{"formula": "tetragonal PbTiO₂Se", "sg": "P4/mmm, #123", "xc": "GGA-PBE", "crystal density [g/cm³]": 7.200, "average nearest-neighbour interatomic distance [Å]": 2.297, "length of lattice vector a [Å]": 4.018, "c-axis length [Å]": 5.229, "⟨dNN⟩ (Se site, 6-fold coordination) [Å]": 2.766}
{"formula": "Fe2CoPd", "sg": "P4/mmm", "xc": "GGA-PBEsol", "crystal density [g/cm³]": 9.506, "average nearest-neighbour interatomic distance [Å]": 2.507, "length of lattice vector a [Å]": 2.708, "c-axis length [Å]": 19.80, "⟨dNN⟩ (Pd site, 12-fold coordination) [Å]": 2.667}
{"formula": "orthorhombic Cu₇Co", "sg": "Pmmm, #47", "xc": "GGA-PBE", "crystal density [g/cm³]": 8.824, "average nearest-neighbour interatomic distance [Å]": 2.531, "length of lattice vector a [Å]": 2.536, "b lattice parameter [Å]": 3.651, "c-axis length [Å]": 10.24, "⟨dNN⟩ (Cu site, 12-fold coordination) [Å]": 2.561}
{"formula": "Pt3Cd3Ga2", "sg": "Pmm2", "xc": "GGA-PBEsol", "crystal density [g/cm³]": 13.06, "average nearest-neighbour interatomic distance [Å]": 2.729, "length of lattice vector a [Å]": 4.311, "b lattice parameter [Å]": 5.800, "c-axis length [Å]": 5.399, "⟨dNN⟩ (Ga site, 12-fold coordination) [Å]": 2.889}
{"formula": "Ru2Co", "sg": "P63/mmc", "xc": "GGA-PBEsol", "crystal density [g/cm³]": 11.65, "average nearest-neighbour interatomic distance [Å]": 2.528, "length of lattice vector a [Å]": 2.645, "c-axis length [Å]": 12.28, "⟨dNN⟩ (Co site, 12-fold coordination) [Å]": 2.587}
{"formula": "monoclinic ZrPtS₂Se₂", "sg": "P2/m, #10", "xc": "PBE+D3(BJ)", "crystal density [g/cm³]": 6.609, "average nearest-neighbour interatomic distance [Å]": 2.496, "length of lattice vector a [Å]": 5.889, "b lattice parameter [Å]": 3.684, "c-axis length [Å]": 5.923, "conventional-cell β [°]": 96.38}
{"formula": "orthorhombic Ag₂InAl₃", "sg": "Fmm2, #42", "xc": "GGA-PBEsol", "crystal density [g/cm³]": 6.210, "average nearest-neighbour interatomic distance [Å]": 2.725, "b lattice parameter [Å]": 9.213, "⟨dNN⟩ (Ag site, 10-fold coordination) [Å]": 2.764}
{"formula": "orthorhombic InAuO", "sg": "Cmme, #67", "xc": "LDA", "crystal density [g/cm³]": 9.611, "average nearest-neighbour interatomic distance [Å]": 2.100, "length of lattice vector a [Å]": 6.101, "b lattice parameter [Å]": 8.447, "c-axis length [Å]": 4.396, "⟨dNN⟩ (Au site, 2-fold coordination) [Å]": 2.002}
{"formula": "trigonal RbLiSO", "sg": "P3m1, #156", "xc": "GGA-PBE", "crystal density [g/cm³]": 2.485, "average nearest-neighbour interatomic distance [Å]": 2.133, "length of lattice vector a [Å]": 4.628, "c-axis length [Å]": 10.12, "avg. 1NN shell distance (Rb site) [Å]": 3.103}
{"formula": "rhombohedral Cs₄CrPtF₁₂", "sg": "R3̄m, #166", "xc": "GGA-PBE", "crystal density [g/cm³]": 4.251, "average nearest-neighbour interatomic distance [Å]": 2.212, "length of lattice vector a [Å]": 6.526, "c-axis length [Å]": 31.98, "⟨dNN⟩ (Cs site, 12-fold coordination) [Å]": 3.288}
{"formula": "cubic Pb₂HfTiO₆", "sg": "Fm3̄m, #225", "case": "-1% biaxial strain in the (001) plane", "xc": "r²SCAN", "crystal density [g/cm³]": 9.495, "average nearest-neighbour interatomic distance [Å]": 2.135, "minimum distance from Ti to its nearest neighbors [Å]": 1.942, "longest Ti–neighbour distance in the first coordination sphere [Å]": 1.983, "ε⊥ (normal to the (001) plane) [%]": 0.718}
{"formula": "hexagonal Co₄InBi", "sg": "P6̄m2, #187", "xc": "GGA-PBE", "crystal density [g/cm³]": 10.48, "average nearest-neighbour interatomic distance [Å]": 2.500, "length of lattice vector a [Å]": 4.397, "c-axis length [Å]": 5.296, "⟨dNN⟩ (In site, 11-fold coordination) [Å]": 2.708}
{"formula": "tetragonal Eu₂STe", "sg": "P4/mmm, #123", "xc": "GGA-PBEsol", "crystal density [g/cm³]": 6.820, "average nearest-neighbour interatomic distance [Å]": 3.042, "length of lattice vector a [Å]": 4.303, "c-axis length [Å]": 6.097, "⟨dNN⟩ (Eu site, 6-fold coordination) [Å]": 3.045}
{"formula": "wurtzite AlAs", "sg": "P63mc", "xc": "GGA-PBEsol", "crystal density [g/cm³]": 3.692, "average nearest-neighbour interatomic distance [Å]": 2.458, "length of lattice vector a [Å]": 4.009, "c-axis length [Å]": 6.587, "⟨dNN⟩ (Al site, 4-fold coordination) [Å]": 2.460, "experiment": "AlAs (phase not stated): density 3.76 g/cm³ (4 K)"}
{"formula": "hcp Mg", "xc": "GGA-PBEsol", "crystal density [g/cm³]": 1.793, "average nearest-neighbour interatomic distance [Å]": 3.167, "length of lattice vector a [Å]": 3.172, "c-axis length [Å]": 5.168, "⟨dNN⟩ (Mg site, 6-fold coordination) [Å]": 3.167, "experiment": "density 1.74 g/cm³ (cast), a = 3.209, c = 5.211 Å (hcp, 298 K)"}
{"formula": "rhombohedral Al₂Se₃", "sg": "R3, #146", "xc": "GGA-PBEsol", "crystal density [g/cm³]": 3.970, "average nearest-neighbour interatomic distance [Å]": 2.355, "length of lattice vector a [Å]": 6.646, "c-axis length [Å]": 19.08, "avg. 1NN shell distance (Se site) [Å]": 2.435, "experiment": "Al2Se3 (defect wurtzite, P63mc): density 3.91 g/cm³"}